r2SCAN meta-GGA run on GaZnCuIr (space group I-4m2, No. 119), ε_biax = -1.2% in the (001) plane finished: theoretical band gap = 0.00 eV
MACE-MPA-0 (machine-learned potential) run on In12C2P3N (space group P1, No. 1), under biaxial strain of +2.4% in the (001) plane, other dimensions fixed finished: energy difference ΔE with respect to the unstrained lattice = 6.936 meV per atom, ⟨σ_∥⟩ (tension positive) = 1.990 GPa
SOGGA11 run on ScFeC2 (space group Amm2), on the lattice of ErFeC2 finished: DOS near E_F (about ±0.2 eV) = 0.643 states/eV per atom, avg. Fermi velocity v_F = 1.940 10⁵ m/s, spin polarization P close to the Fermi level = -11.80 %, largest local magnetic moment (spin contribution) = 0.791 Bohr magnetons
DFT (PBEsol) run on Fe2Hf (space group Fd-3m, No. 227) finished: DOS near E_F (about ±0.2 eV) = 0.828 states/eV per atom, spin polarization P close to the Fermi level = -4.65 %, largest local magnetic moment (spin contribution) = 1.709 Bohr magnetons
r2SCAN0 run on SnNaSb (space group P6_3mc, No. 186) finished: theoretical band gap = 0.90 eV
HSEsol run on MoCs2I3Br3 (space group P-3m1, No. 164), ε_biax = +2% in the (0001) plane finished: largest local magnetic moment (spin contribution) = 1.790 Bohr magnetons
AFQMC run on Na2SiMoN4 (space group I-4, No. 82) finished: E_coh = 4.790 eV/atom
mBEEF run on CuLaPO (space group R-3m, No. 166) finished: DOS near E_F (about ±0.2 eV) = 0.464 states/eV per atom
HSE06+D3 run on PtHfSSe3 (space group Pm, No. 6) finished: theoretical direct gap E_g,dir = 1.318 eV, G_VRH = 19.98 GPa, Hill Young's modulus E_H = 49.52 GPa, ν_VRH = 0.239
PET-OMAD-S (machine-learned potential) run on Au2Mg2Ca3P4 (space group P-3m1, No. 164), [0001], [1-100] shear strain component = +2.4% finished: energy difference ΔE with respect to the unstrained lattice = 1.388 meV per atom, τ = 0.906 GPa
r2SCAN meta-GGA run on FeMnRb2C6N6 (space group Fm-3m, No. 225), in the Cs2MnFeC6N6 lattice (remark: doubtful: a control may not isolate what it is meant to, or may not be quite as described) finished: C11 = 217.2 GPa, C12 = 40.63 GPa, C44 = -13.49 GPa, largest local magnetic moment (spin contribution) = 4.142 Bohr magnetons
r2SCAN+rVV10 run on ReWTe4 (space group Cmm2, No. 35) finished: average volume per atom = 26.9 Å³ per atom
PBEsol+D3(BJ) run on CdMgLi2Sb2 (space group P-4m2, No. 115), in the Li2MgCdBi2 lattice finished: effective mass of electrons = 0.09 mₑ
OFR2 run on Ag3TeSe4 (space group Cmmm) (remark: doubtful) finished: DOS near E_F (about ±0.4 eV) = 0.467 states/eV per atom
HSE06 hybrid DFT run on In2ZnGeO6 (space group R3, No. 146), uniaxial strain ε = -0.8% along [0001] finished: average transverse strain = 0.135 %
RPA@PBEsol run on Nb3Os (space group P4/mmm) (remark: doubtful: it includes the strain energy of another functional's geometry) finished: formation energy = -0.26 eV/atom
r2SCAN meta-GGA run on ZnMg3Cd4S2Te6 (space group Cm, No. 8) finished: effective mass of electrons = 0.16 mₑ
MACE-MPA-0 (machine-learned potential) run on PbCd4Te5 (space group R-3m, No. 166), at a pressure of 1.5 GPa finished: average volume per atom = 29.2 Å³ per atom
rVV10 run on C12H4N2Se2 (space group P-1, No. 2) finished: effective mass of electrons = 1.60 mₑ
PET-OMat-S (machine-learned potential) run on Cd2PbSe3 (space group P2_1/m, No. 11) finished: formation energy = -0.46 eV/atom
r2SCAN meta-GGA run on Sn2Tl4FeSc2 (space group I4/mmm, No. 139) (remark: doubtful) finished: formation energy = -0.01 eV/atom
PET-OMat-S (machine-learned potential) run on CdCuAgSiTe4 (space group I-4, No. 82) finished: bulk elastic modulus = 42 GPa
DFT (PBEsol) run on SnIn4Se4 (space group Pa-3, No. 205) finished: average volume per atom = 28.7 Å³ per atom
vdW-DF-cx run on ZnIr3Cr2 (space group P4/mmm, No. 123) finished: DOS near E_F (about ±0.2 eV) = 0.767 states/eV per atom
SevenNet-0 (machine-learned potential) run on Al5Re3 (space group Cmmm, No. 65) (remark: doubtful: it relaxed to a cell whose proportions differ from the given one's by over 8%) finished: formation energy = -0.31 eV/atom
MACE-MPA-0 (machine-learned potential) run on CdMgGe2P3As (space group P1, No. 1) finished: bulk elastic modulus = 65 GPa
HSE06 hybrid DFT run on Fe2Ba2CuN3 (space group C2/c, No. 15) finished: average Cu-site bond length (2 nearest neighbors) = 1.888 Å
HSE06 hybrid DFT run on Sn3TiSe8, two-dimensional (2D) nanosheet, +0.75% in-plane uniaxial strain perpendicular to the shortest lattice vector finished: lattice parameter a = 3.752 Å, lattice parameter b = 13.22 Å, average nearest-neighbor distance ⟨d_NN⟩ = 2.646 Å, distance between the outermost atomic planes = 3.155 Å, d_min(Ti–first shell) = 2.586 Å, longest center-to-vertex distance in the Ti coordination polyhedron = 2.609 Å
DFT (PBEsol) run on BiInS2 (space group C2/m, No. 12), at a pressure of 3 GPa finished: longest center-to-vertex distance in the S coordination polyhedron = 2.720 Å, volume strain ε_V = -4.696 %
DFT (PBEsol) run on MoCoPt6 (space group P4/mmm) (remark: not the ground state) finished: formation energy = -0.15 eV/atom
HSE06+D3(BJ) run on C7H5IO2 (space group P2_1, No. 4), at a pressure of 4.5 GPa finished: theoretical direct gap E_g,dir = 2.534 eV, m_h* (harmonic average over directions) = 1.087 mₑ
PET-OMat-S (machine-learned potential) run on Fe3Pd5 (space group P4/mmm), -0.8% uniaxial strain along [100] finished: energy difference ΔE with respect to the unstrained lattice = 1.899 meV per atom, uniaxial normal stress (compression negative) = -2.960 GPa